Calculated properties

hybrid DFT (HSE06) predicts that a Si–Mg defect pair (Si<sub>N</sub>–Mg<sub>Si</sub>) in beta-trisilicon tetranitride (charge-state-specific ground-state geometry) (remark: the supercell may bias an open shell's anisotropy; not checked against measurements) has a slope of the formation energy with tensile biaxial strain in the (001) plane (charge 0) of -344 meV/%, a slope of the formation energy with tensile strain under uniaxial stress along [100] (charge 0, minimum over orientations) of -170 meV/% and a slope of the formation energy with tensile strain under uniaxial stress along [100] (charge 0, maximum over orientations) of -61 meV/%. DD-r2SCAN predicts that Cl on O's site next to N on O's site in Cu2O (Pn-3m) (in its lowest form at each charge) (remark: the supercell may bias an open shell's anisotropy; not checked against measurements) has a slope of the formation energy with tensile biaxial strain in the (001) plane (charge +1, Fermi level at the valence band top, minimum over orientations) of -41 meV/%, a slope of the formation energy with tensile biaxial strain in the (001) plane (charge +1, Fermi level at the valence band top, maximum over orientations) of 4 meV/%, a slope of the formation energy with tensile strain under uniaxial stress along [110] (charge +1, Fermi level at the valence band top, minimum over orientations) of -23 meV/% and a slope of the formation energy with tensile strain under uniaxial stress along [110] (charge +1, Fermi level at the valence band top, maximum over orientations) of 2 meV/%. DD-r2SCAN gives a Co substitutional on Y (Co<sub>Y</sub>) in bixbyite yttrium(III) oxide (charge-state-specific ground-state geometry) (remark: the supercell may bias an open shell's anisotropy; not checked against measurements) a slope of the formation energy with tensile biaxial strain in the (001) plane (charge 0, minimum over orientations) of 113 meV/%, a slope of the formation energy with tensile biaxial strain in the (001) plane (charge 0, maximum over orientations) of 145 meV/%, a slope of the formation energy with tensile strain under uniaxial stress along [110] (charge 0, minimum over orientations) of 28 meV/% and a slope of the formation energy with tensile strain under uniaxial stress along [110] (charge 0, maximum over orientations) of 78 meV/%. DD-r2SCAN gives a Ti–Ga defect pair (Ti<sub>Mg</sub>–Ga<sub>Mg</sub>) in MgO (magnesia) (charge-state-specific ground-state geometry) (remark: the supercell may bias an open shell's anisotropy; not checked against measurements) a slope of the formation energy with tensile biaxial strain in the (001) plane (charge -1, Fermi level at the valence band top, minimum over orientations) of -264 meV/%, a slope of the formation energy with tensile biaxial strain in the (001) plane (charge -1, Fermi level at the valence band top, maximum over orientations) of -238 meV/%, a slope of the formation energy with tensile strain under uniaxial stress along [110] (charge -1, Fermi level at the valence band top, minimum over orientations) of -167 meV/% and a slope of the formation energy with tensile strain under uniaxial stress along [110] (charge -1, Fermi level at the valence band top, maximum over orientations) of -57 meV/%. DFT (r2SCAN) gives a Li–Mg defect pair (Li<sub>i</sub>–Mg<sub>Si</sub>) in alpha-quartz silicon dioxide (No. 154) (charge-state-specific ground-state geometry) (remark: the spin is unsure; the supercell may bias an open shell's anisotropy; not checked against measurements) a slope of the formation energy with tensile biaxial strain in the (001) plane (charge +1, Fermi level at the valence band top) of -107 meV/%, a slope of the formation energy with tensile strain under uniaxial stress along [100] (charge +1, Fermi level at the valence band top, minimum over orientations) of -71 meV/% and a slope of the formation energy with tensile strain under uniaxial stress along [100] (charge +1, Fermi level at the valence band top, maximum over orientations) of 6 meV/%. DD-r2SCAN predicts that Hf on Ga's site next to Li on Ga's site in beta-Ga2O3 (C2/m) (in its lowest form at each charge) (remark: the supercell may bias an open shell's anisotropy; not checked against measurements) has a slope of the formation energy with tensile biaxial strain in the (001) plane (charge 0) of -167 meV/% and a slope of the formation energy with tensile strain under uniaxial stress along [100] (charge 0) of -49 meV/%. DD-r2SCAN gives N on O's site next to Y on Zr's site in monoclinic ZrO2 (P21/c) (in its lowest form at each charge) (remark: the supercell may bias an open shell's anisotropy; not checked against measurements) a slope of the formation energy with tensile biaxial strain in the (001) plane (charge +3, Fermi level at the valence band top) of -51 meV/% and a slope of the formation energy with tensile strain under uniaxial stress along [100] (charge +3, Fermi level at the valence band top) of -38 meV/%. DD-r2SCAN predicts that a Si–Sc defect pair (Si<sub>Hf</sub>–Sc<sub>Hf</sub>) in HfO<sub>2</sub> (hafnium dioxide) (No. 29) (charge-state-specific ground-state geometry) (remark: the supercell may bias an open shell's anisotropy; not checked against measurements) has a slope of the formation energy with tensile biaxial strain in the (001) plane (charge -2, Fermi level at the valence band top) of -100 meV/% and a slope of the formation energy with tensile strain under uniaxial stress along [100] (charge -2, Fermi level at the valence band top) of 13 meV/%.